Computed values

Tl3TaSe4 [I-43m]; r²SCAN (remark: doubtful); CBM effective mass: 1.00 m0
HfSSe [C2/m, no. 12], sheet, 1-layer-thick film; r²SCAN+D3(BJ); CBM effective mass: 0.36 m0
Sn4SeSO6 [R3m]; r²SCAN; CBM effective mass: 0.29 m0
SiCO4 [C222_1, no. 20]; PBE+D3(BJ); CBM effective mass: 0.81 m0
Ba4HfZrSn2O12 [I4/mmm, no. 139]; PBE; CBM effective mass: 0.30 m0
alpha-PbO [P4/nmm, no. 129], sheet, 3 monolayers; rev-vdW-DF2; CBM effective mass: 0.40 m0
YScAlN3 [P3m1, no. 156]; LDA (remark: doubtful: the gap is so narrow that the bands may be inverted); CBM effective mass: 0.27 m0
SnSi2Ge2 [Cm, no. 8]; LDA (remark: doubtful: the gap is so narrow that the bands may be inverted); CBM effective mass: 0.23 m0
Sn2Si2SO7 [Cm, no. 8]; LDA; CBM effective mass: 0.29 m0
ScGa2AlO6 [R3, no. 146]; PBE+rVV10L; CBM effective mass: 0.35 m0
Sn3Se2S4 [P-1]; PBEsol+D3; CBM effective mass: 0.34 m0
CsPbBr2Cl [P4/mmm]; r²SCAN; CBM effective mass: 0.23 m0